Ca$_4$TeO$_3$ in No. 221
functional: DFT-r2SCAN
remark: doubtful: the cell and its end members may not have kept one structure
mixing enthalpy with respect to Fm-3m CaO and Fm-3m CaTe: 722.0 meV/atom

Pt$_2$Pd$_3$ in No. 139, biaxial ε$_∥$ = +1%, (110) plane
functional: r2SCAN-L
calculated electronic band gap: 0.00 eV